At the rev-vdW-DF2 level, the reaction Al(iPr-amd)I* → Al(iPr-amd)* + I* on Al/Co-terminated CoAl(110) (iPr-amd: N,N'-diisopropylacetamidinate) shows an Al-I bond length in the transition state (breaking bond) of 4.47 angstrom, a magnitude of the imaginary frequency at the transition state in the rigid-slab approximation of 27 cm⁻¹, a net QTAIM charge on the adsorbate in the transition state of 0.48 e and a ZPE correction to the forward barrier of -0.03 eV.
According to rev-vdW-DF2, the surface dissociation step AlClI* + * → AlCl* + I* on Al/Ir-terminated IrAl(110) (remark: DFT didn't follow the whole path) has an Al-I bond length in the transition state (breaking bond) of 2.91 angstrom, a magnitude of the imaginary frequency at the transition state in the rigid-slab approximation of 26 cm⁻¹, a net QTAIM charge on the adsorbate in the transition state of 0.76 e and a ZPE correction to the forward barrier of 0.00 eV.
At the rev-vdW-DF2 level, the reaction Al(CH2CHCH2)I2* → Al(CH2CHCH2)I* + I* on Al/Ni-terminated NiAl(110) shows an Al-I bond length in the transition state (breaking bond) of 4.05 angstrom, a magnitude of the imaginary frequency at the transition state in the rigid-slab approximation of 21 cm⁻¹, a net QTAIM charge on the adsorbate in the transition state of -0.15 e and a ZPE correction to the forward barrier of 0.00 eV.
At the rev-vdW-DF2 level, the reaction AlClI3* → AlClI2* + I* on Al/Rh-terminated RhAl(110) (remark: the saddle is mainly another motion than the bond's breaking; further bonds break past the saddle) shows an Al-I bond length in the transition state (breaking bond) of 2.67 angstrom, a magnitude of the imaginary frequency at the transition state in the rigid-slab approximation of 39 cm⁻¹, a net QTAIM charge on the adsorbate in the transition state of -0.19 e and a ZPE correction to the forward barrier of -0.01 eV.
At the rev-vdW-DF2 level, Al(CH3)2I(ads) → Al(CH3)2(ads) + I(ads) on Al-terminated Al3Ta(110) shows an Al-I bond length in the transition state (breaking bond) of 3.44 angstrom, a magnitude of the imaginary frequency at the transition state in the rigid-slab approximation of 26 cm⁻¹, a net QTAIM charge on the adsorbate in the transition state of -0.97 e and a ZPE correction to the forward barrier of 0.00 eV.
According to rev-vdW-DF2, the surface dissociation step AlClI* + * → AlCl* + I* on Al/Sc-terminated Al3Sc(111) has an Al-I bond length in the transition state (breaking bond) of 3.03 angstrom, a magnitude of the imaginary frequency at the transition state in the rigid-slab approximation of 63 cm⁻¹, a net QTAIM charge on the adsorbate in the transition state of -0.73 e and a ZPE correction to the forward barrier of -0.01 eV.
At the rev-vdW-DF2 level, the surface reaction AlI2* → AlI* + I* on the Al-terminated γ-TiAl(110) surface shows an Al-I bond length in the transition state (breaking bond) of 3.24 angstrom, a magnitude of the imaginary frequency at the transition state in the rigid-slab approximation of 33 cm⁻¹, a net QTAIM charge on the adsorbate in the transition state of -0.90 e and a ZPE correction to the forward barrier of -0.01 eV.
According to rev-vdW-DF2, AlCl3I* → AlCl3* + I* on the Al-terminated θ-CuAl2(001) surface has an Al-I bond length in the transition state (breaking bond) of 3.40 angstrom, a magnitude of the imaginary frequency at the transition state in the rigid-slab approximation of 14 cm⁻¹ and a ZPE correction to the forward barrier of 0.00 eV.
According to rev-vdW-DF2, the reaction Al(N(CH3)2)I2* → Al(N(CH3)2)I* + I* on Al-terminated Al3Ti(110) has an Al-I bond length in the transition state (breaking bond) of 3.31 angstrom, a magnitude of the imaginary frequency at the transition state in the rigid-slab approximation of 22 cm⁻¹, a net QTAIM charge on the adsorbate in the transition state of -1.22 e and a ZPE correction to the forward barrier of -0.01 eV.